DFT results

formula  symmetry  theory  remark  mixing energy relative to Zr8Ni and Nb8Ni in the I4/mmm structure [meV/atom]
Nb7NiZr  Imm2, No. 44  r2SCAN+rVV10  doubtful: it includes the strain energy of another functional's geometry  33.85
Zr7NbNi  Fmm2  PBEsol  doubtful: the cell and its end members may not have kept one structure  42.24